compound  space group  case  theory  remark  result
gas-phase reaction AlH2Br → AlHBr + H  -  -  CCSD(T)//PBE0-D3(BJ)  not checked against measurements  bond strength as the dissociation enthalpy at T = 298 K 350.3 kJ mol⁻¹
intermediate formed when SiH2Cl2 oxidatively adds to RhCl(CO) in the gas phase to afford RhH(SiHCl2)Cl(CO)  -  S = 1, with both the original and the newly formed bonds  PW6B95-D3(BJ)//ωB97X-D3(BJ)  not checked against measurements  enthalpy at 298 K with respect to the infinitely separated reactants -47.9 kJ mol⁻¹
the gas-phase dissociative ionization e⁻ + GaMe(OH2) → Ga(OH2) + CH3⁺ + 2 e⁻  -  -  PBE0-D3(BJ)//ωB97X-D3(BJ)  not checked against measurements  Eth (thermochemical, 0 K) 12.58 eV
a-Si3N4 surface model with 4.3 NH2 sites and 4.3 NH sites per nm²  -  etch step (*N)SiF3 + HF(g) + NH3(g) → *NH + NH3(g) + SiF4(g) (HF breaking the last Si-N back bond, with NH3 as the proton's relay; once the site has reacted with 2 HF; the site also has a dative bond to *NH2), Si site with initial bond lengths Si–F 1.61, 1.61 and 1.63 Å, Si–N 1.73 and 2.15 Å, cleavage of the 1.73 Å bond, 1.16 nm² surface cell  r2SCAN+rVV10  this method missed its lab check on barriers; a higher saddle may lie on the way; its edge-sharing tetrahedra may be unusually reactive; one patch of a glass that a learned potential made; one site of one small amorphous model; the by-product is still bonded; the surface is metastable, as it has a lower form  ΔE‡_rev (adsorbed products → TS) 1.10 eV
the reaction Mo(NH3)Cl2* → Mo(HCl)(NH2)Cl* on Mo/N-terminated β-Mo2N(001)  -  -  optB88-vdW//rev-vdW-DF2  this method puts whole depositions too far uphill  energy of reaction with all species adsorbed separately 1.36 eV
c-BAs  -  W dopant on a B site (W_B)  r2SCAN with HSE06 band edges  -  zero-phonon line (ZPL) for hole capture at q = -1 1.12 eV; reorganisation energy λ for hole capture by a centre of charge -1 0.06 eV; emission FWHM at 300 K for hole capture in charge state -1 0.13 eV
clean W(110)  -  methoxo(methyl)bis(methylcyclopentadienyl)hafnium adsorbed on a full inhibitor layer of acetic acid (bound by AcOH → C2H3O2* + ½ H2; 7.4 per nm²), A = 1.48 nm², P = 10 Pa  transition-state theory on r2SCAN+rVV10  not checked against measurements; with estimated vibrations  log10 θeq of the intact molecule at 250 °C, neglecting reactions -9.5
gaseous AlH3(NHMe2)  -  name: (dimethylamine)trihydridoaluminium  ωB97X-D3(BJ)  -  distance from central Al to ligand H 1.606 Å; Al-N internuclear distance 2.041 Å; H–Al–H interatomic angle 117 deg; smallest hydrogen–aluminum–nitrogen angle 99 deg; maximum H–Al–N valence angle 100 deg
clean TiN(100) surface  -  O atom (bonded to C, and to Ti of the surface) of intact adsorbed MeCHO, surface coverage 0.86 nm⁻²  r2SCAN on r2SCAN+rVV10 geometries  -  Bader effective charge of oxygen in the ground state -1.09 e; final-state Bader charge of O, including the core-hole charge -0.71 e; adsorbate's uptake of Bader electrons in response to core ionisation (overstates the charge transfer) 0.61
dissociation of adsorbed CH2NH into adsorbed CH2 and NH on Si-terminated hexagonal MoSi2(10-11)  -  -  harmonic transition-state theory on RPBE//rev-vdW-DF2  -  log10 of the rate constant of the forward reaction in s⁻¹ at 200 °C -0.7; log10 of the rate constant of the forward reaction in s⁻¹ at 300 °C 1.8; log10 of the rate constant of the forward reaction in s⁻¹ at 400 °C 3.6; log₁₀(k_−1/s⁻¹), reverse step, per site with θ = 1 for each reacting adsorbate, T = 300 °C -4.3; log10 of the reaction probability per gas-surface collision at 300 °C -5.4
SiIN(C(CH3)(NCH3))(CH3) adsorbate on the Ni-terminated δ-Ni2Si(100) slab (bulk lattice constants b < a < c)  -  -  rev-vdW-DF2  an adsorbate has partly split  minimum bond length from adsorbed-species nitrogen to surface nickel 1.97 Å; minimum bond length from adsorbed-species silicon to surface nickel 2.15 Å; shortest bond from adsorbate Si to surface Si 2.85 Å; minimum bond length from adsorbed-species iodine to surface nickel 2.55 Å; longest intra-adsorbate C-N bond length 1.46 Å; d_C–C of the adsorbed species 1.50 Å
wurtzite Al0.67Sc0.33N with La on 8.33% of the cation sites  -  stress-free, one quasi-random Al28Sc16La4N48 cell  HSE06  this method missed its lab check  computed VBM–CBM gap (counting any defect levels) 3.81 eV
C2H2N3⁻ binding to [Ga(H2O)6]³⁺ in water (giving [Ga(C2H3N3)(OH)(H2O)4]²⁺ + H2O)  -  ligand, in any protonation state: 1,2,3-triazole  ωB97M-V/C-PCM//B3LYP-D4 with no outer waters  the same calculation in ωB97M-V/SMD missed its lab check  log stability constant (log₁₀ K) at 25 °C 26.7
gas-phase dissociation RhCp(CO)⁺ → Rh(CO) + Cp⁺  -  -  ωB97M-V//ωB97X-D3(BJ)  not checked against measurements; unsure, as CCSD(T) disagrees  energy of dissociation at 0 K 4.42 eV
Si  P63/mmc, hexagonal  interstitial Na at the I3 (T2) stacking fault on (0001), charge state +1, relative to its most stable bulk site  HSE06 on r2SCAN geometries (VASP)  not checked against measurements  E_site at d = 0.0 Å from the fault center (next to 6 Si) 0.008 eV
O_i in a melt-quenched a-InGaZnO4 model, dT/dt = -3 K/ps during the quench  -  at a site where it rests at charge 0 as a peroxide ion, with O bonded to Ga at 2.04 Å, Zn at 2.13 Å, In at 2.27 Å, and O bonded to In at 2.16 Å, In at 2.20 Å  HSE06  a learned potential made the glass; not checked against measurements, and a related check on crystals missed; a single hole may be bound too weakly; one site in one model  Ec − ε(-/2-) 1.33 eV; ε(-/2-) − Ev 1.15 eV
monoclinic HfO2  -  Au dopant on a Hf site (Au_Hf), total magnetization (μB): 0 for q = -3, 1 for q = -4  r2SCAN  it has rearranged away from the named sites; one charge is never the lowest (negative U); this method missed its lab check  ε(3-/4-) − Ev 4.57 eV; Ec − ε(3-/4-) 0.02 eV
GaN (wurtzite), Lu content 4.17% of cation sites  -  single-domain, fully relaxed Ga46Lu2N48 supercell, one special quasi-random structure  PBEsol  not checked against measurements  second-order elastic constant C11 327 GPa; second-order elastic constant C12 127 GPa; second-order elastic constant C13 99 GPa; second-order elastic constant C33 353 GPa; second-order elastic constant C44 86 GPa
an isolated pair of neutral H and Cs atoms  -  lowest electronic state found, relative to the separate atoms  scalar-relativistic MP2  not checked against measurements  interaction energy at a separation of 0.7 Å 58.32 eV; interaction energy at a separation of 0.8 Å 38.13 eV; interaction energy at a separation of 0.9 Å 25.20 eV; interaction energy at a separation of 1 Å 17.02 eV; interaction energy at a separation of 1.1 Å 11.80 eV; interaction energy at a separation of 1.2 Å 8.317 eV
bilayer-stepped 4H-SiC(000-1), otherwise H-saturated  -  reaction SiHCl3(g) → SiHCl2* + Cl* (dissociative adsorption; SiHCl2 goes to the C atom and Cl to the Si atom) at an atom of a step's edge and a top atom bonded to it (bare Si and bare C), surface supercell of 2.62 nm²  transition-state theory on r2SCAN+rVV10  this method missed its lab check on barriers  log10 of the rate in s⁻¹ per unoccupied site for gas-phase reactant at 1 Torr crossing the barrier at 1100 °C 2.7; log10 of the rate in s⁻¹ per unoccupied site for gas-phase reactant at 1 Torr crossing the barrier at 1350 °C 2.5; log10 of the rate in s⁻¹ per unoccupied site for gas-phase reactant at 1 Torr crossing the barrier at 1600 °C 2.5
B1 MgO  -  H interstitial paired with a H interstitial (H_i–H_i), charge -1, spin 1/2, about D2h symmetry, nucleus: Mg with 1 H at 2.04 Å and 6 O at 2.04 to 2.19 Å, 2.04 Å from the atom with the most spin, mean of 4 alike  HSE06  this charge is never the stable one; the isotropic part lacks core polarization  A_iso(²⁵Mg) -1.94 MHz; anisotropic ²⁵Mg hyperfine coupling constant b (A∥ = a + 2b) -0.84 MHz
an extra F atom in amorphous Ti42Si8N50  -  in one cell, at the most stable site, with nearby atoms Ti 2.08, Ti 2.30, Ti 2.31, Ti 2.52 Å away, without zero-point energy  r2SCAN  not checked against measurements; a learned potential made the glass  dissolution energy per atom from gaseous F2 at the most stable site -4.86 eV
perovskite polymorph of CaZrO3  -  (001)-oriented film under +1% biaxial strain, space group P21/m, pseudocubic setting with a ≤ b  LDA  the same calculation in r2SCAN+rVV10 missed its lab check; r2SCAN+rVV10 missed a lab check of how strain shifts anatase's soft mode  polar soft-mode frequency ωSM along a 119 1/cm; soft-mode frequency ωs in the b direction 77 1/cm; soft phonon frequency for polarization along c 172 1/cm; proportion of the ionic dielectric response along a arising from the soft phonon 0.22; proportion of the ionic dielectric response along b arising from the soft phonon 0.67; ratio of the soft-mode dielectric strength to the ionic permittivity along c 0.14
model Ru native oxide: disordered RuO2 overlayer on Ru(0001), 3.8 OH per nm²  -  reaction HfCl4 → HfCl3* + Cl*, supercell area of 1.57 nm²  optB88-vdW//r2SCAN+rVV10  r2SCAN+rVV10 missed its lab check on barriers; from a constrained structure, not a true saddle; its electronic state is in doubt; one patch of a glass that a learned potential made  ΔE‡ relative to the separated reactants -1.86 eV
gaseous NiCp2  -  name: bis(cyclopentadienyl)nickel  ωB97M-V//ωB97X-D3(BJ)  not checked against measurements  vertical electron affinity 0.11 eV; adiabatic electron affinity including structural rearrangement of the anion 0.64 eV; vertical detachment energy of the rearranged anion 1.64 eV
the first transition state in the aqueous cleavage of the Si-N bond of Si(NH2)3-NHSiH3 (a cluster model of silicon nitride) by NH2OH (by its O)  -  3 further explicit waters, etchant at 1 mol/L, associative path; at this point: Si-O forms and H transfer  B3LYP-D4/C-PCM  -  Si–N distance to the leaving group 1.704 Å; unsigned wavenumber of the imaginary mode 63 1/cm; interatomic distance r(Si-O) for the developing bond 2.686 Å; attack angle relative to the bond to the leaving group 76 deg
decomposition of surface-bound Ta(CH3O)2 to surface-bound Ta(CH3O) and CH3O on silicon-terminated TaSi2(10-12)  -  -  optB88-vdW//rev-vdW-DF2  the same calculation in rev-vdW-DF2 missed its lab check  intrinsic activation energy of the surface step, from the adsorbed reactant 0.13 eV
La5Cu4P4O4Cl2  I4/mmm, tetragonal  structure optimized with r2SCAN  r2SCAN + Boltzmann transport with a constant mean free path  not checked against measurements  transverse Lorentz-force magnetoresistance Δρ/ρ (mean over three axes, B × MFP = 100 T nm) 1.2 %; transverse Lorentz-force magnetoresistance Δρ/ρ (mean over three axes, B × MFP = 1000 T nm) 79 %; three-axis-averaged longitudinal orbital magnetoresistance at Bλ = 100 T·nm 0.038 %; three-axis-averaged longitudinal orbital magnetoresistance at Bλ = 1000 T·nm 0.18 %
niobium nitride (NbN)  P-6m2, hexagonal  vacancy-mediated migration of Al, substitutional on the Nb site, paired with V_Nb  RPBE on r2SCAN geometries  not checked against measurements  solute–vacancy binding enthalpy at 0 K (positive when the pair is bound) 0.56 eV
alpha-Al2O3  -  interstitial O paired with interstitial O (O_i–O_i), charge +2, spin 1, about C1 symmetry, nucleus: O with 1 O at 1.38 Å and 2 Al at 1.84 to 1.85 Å, part of the defect, 2.07 Å from the atom with the most spin  PBEsol on HSE06 geometries  -  isotropic part of the ¹⁷O hyperfine tensor -29.4 MHz; ¹⁷O anisotropic hfi parameter (A∥ − a)/2 -21.2 MHz; electric quadrupole interaction constant eQV_zz/h of O-17 -15.2 MHz; Voronoi atomic spin population ρ 0.246 electrons
an O vacancy near the interface of amorphous HfO2 on amorphous InGaZn4O7  -  5.5 Å into the amorphous HfO2 from interface 2, total charge +2, reaction: H in the O vacancy + H on a nearby anion → the vacancy + H2  r2SCAN  one path at one site in one model; the H2 is bound to the site; more than one step, with one saddle converged; the reactants have a lower arrangement; only H's modes are counted; not checked against measurements  ZPE correction to the forward barrier (H) -0.139 eV; zero-point energy contribution to the forward reaction barrier for deuterium -0.098 eV; ΔZPE‡_rev (H) -0.082 eV; ΔE_ZPE,rev (D) -0.058 eV; ZPE correction to the reaction energy (H) -0.057 eV; zero-point energy contribution to ΔE of reaction, with deuterium -0.040 eV
ZnF2(110)  -  reaction Zn* + 2 F* + TMEDA(g) → Zn vacancy + ZnF2(TMEDA)(g) (TMEDA = tetramethylethylenediamine) at a top Zn atom (originally bonded to 5 F), 1.65 nm² cell  HSE06-D3(BJ)//r2SCAN+rVV10  not checked against measurements  overall reaction energy per atom removed 1.82 eV